Calculated properties

PET-OMat-S+D3(BJ) (machine-learned potential) run on ZnTe in P6₃mc, (10-10)-oriented surface, 3.7 Å film finished: surface energy γ = 0.40 J m⁻²; vs expt.: ZnTe (F-43m): surface energy = 0.56 J/m² ((110) face, fracture energy, fracture experiments)
DFT (LDA) run on Zr₅C₂N₃ in I4/mmm, (110)-oriented surface, 6.9 Å film (remark: doubtful) finished: work function φ = 3.25 eV